tetragonal Ta-Co-Au compound TaCoAu2 in P4mm by r2SCAN meta-GGA => volumetric mass density 16.5 g/cm³
orthorhombic ScAlGe (scandium aluminum germanide) in Cmcm by r2SCAN meta-GGA => stiffness coefficient c11 194 GPa, stiffness coefficient c12 68.4 GPa, stiffness coefficient c13 39.7 GPa, stiffness coefficient c22 147 GPa, stiffness coefficient c23 46.8 GPa, stiffness coefficient c33 223 GPa
Li4Co3OF11 in P1 by r²SCAN+U => hole mass 14° off [101] 12 m₀, hole mass 9° off [110] 26 m₀, hole mass 18° off [1−1−1] 30 m₀
orthorhombic CuSbSe in Pnma by r2SCAN meta-GGA => imaginary part of the interband dielectric function at 3 eV 14, imaginary part of the interband dielectric function at 5 eV 10